Calculated properties

Task: estimate the r2SCAN meta-GGA result for F substituting for As (F_As) in zinc-blende gallium arsenide (charge state +2).
Answer: As Bader charge averaged over 2 atoms located 4.1 Å from the center of the defect -0.65 e, q_Bader(Ga) for one atom 4.6 Å from the defect center 0.68 e and As Bader charge averaged over 2 atoms located 4.7 Å from the center of the defect -0.65 e